Computed values

According to AM05, a neutral Ca-on-Ga antisite (4-fold site) in Ca2Ir4Ga3Sn [P-4m2] (30-atom cell, from the pure elements) (remark: doubtful: it includes the strain energy of another functional's geometry) has an E_form of 0.6 eV.
At the BEEF-vdW level, a neutral Sc interstitial in Sc3As2Te [I4/mmm] (30-atom cell, from the pure elements) (remark: doubtful: it includes the strain energy of another functional's geometry) shows an E_form of 3.4 eV.
At the PBEsol level, a neutral vacant Pt site (Va_Pt) in F9PdPt2 [P321] (36-atom cell, from the pure elements) (remark: doubtful: a missing or small moment may come from starting with too little spin, or none) shows an E_form of 1.2 eV.
According to LDA, a neutral Pt vacancy in SrPtZn [P4/nmm] (24-atom cell, from the pure elements) (remark: doubtful: it includes the strain energy of another functional's geometry) has an E_form of 2.1 eV.
At the rVV10 level, neutral Cu in an interstitial position (Cu_i) in BiGaGe3Te6 [Cm] (33-atom cell, from the pure elements) shows an E_form of 0.5 eV.
According to HSE06, a neutral vacant Sc site (Va_Sc) in ordered Sc0.5Ga0.5N [R-3m] (28-atom cell, from the pure elements) (remark: doubtful: it includes the strain energy of another functional's geometry) has an E_form of 10.0 eV.
According to HSE06, neutral Cu on the Ni site (Cu_Ni) in Cu3Ni3S8 [R-3m] (28-atom cell, from the pure elements) (remark: doubtful: it includes the strain energy of another functional's geometry) has an E_form of 1.5 eV.
According to r2SCAN, a neutral vacant Cr site (Va_Cr) in Cr2Ir [Fd-3m] (24-atom cell, Ir-rich) has an E_form of 1.0 eV.
At the r2SCAN+D3(BJ) level, a neutral native Br interstitial (Br_i) in ordered AlTeCl0.5Br0.5 [Cm] (36-atom cell, from the pure elements) (remark: doubtful) shows an E_form of 0.4 eV.
According to SevenNet-l3i5 (machine-learned potential), a neutral Rb vacancy in KRbU2O6 [Fm-3m] (40-atom cell, from the pure elements) has an E_form of 1.7 eV.
According to SevenNet-l3i5 (machine-learned potential), a neutral P vacancy (site 2 of 6) in In3GaAl2P6 [Pm] (24-atom cell, from the pure elements) has an E_form of 2.4 eV.
According to MACE-MPA-0 (machine-learned potential), a neutral vacant Fe site (Va_Fe) (next to 3 Fe and 9 Ni) in Fe4Ni7Pd [P-1] (24-atom cell, from the pure elements) has an E_form of 1.7 eV.
According to PBEsol, a neutral native In interstitial (In_i) in In2OSc6 [Fm-3m] (36-atom cell, from the pure elements) has an E_form of 3.0 eV.
According to r2SCAN+D3(BJ)-ATM+SOC, neutral In on the Ir site (In_Ir) in In9Ir2Sr [P6/mmm] (36-atom cell, from the pure elements) (remark: doubtful: it includes the strain energy of another functional's geometry) has an E_form of 2.3 eV.
According to r2SCAN+rVV10, neutral H in an interstitial position (H_i) in Pb5S5TeZn [P1] (24-atom cell, from the pure elements) has an E_form of 1.0 eV.
At the MACE-MPA-0 (machine-learned potential) level, a neutral vacant Sc site (Va_Sc) (site 2 of 2) in LaSc6Y [P-6m2] (24-atom cell, from the pure elements) shows an E_form of 1.4 eV.